Simulation summary

the gas-phase dissociative ionization e⁻ + Se(NH2)(OtBu) → Se(OtBu) + NH2⁺ + 2 e⁻ was studied in PBE0-D3(BJ)//ωB97X-D3(BJ) (remark: not checked against measurements), where its thermochemical onset at 0 K equals 13.61 eV.
Within CCSD(T)//ωB97X-D3(BJ), the gas-phase ion-pair formation e⁻ + Co(EtCp)H → CoH⁺ + EtCp⁻ + e⁻ (remark: not checked against measurements) is found to have a thermochemical onset at 0 K of 9.83 eV.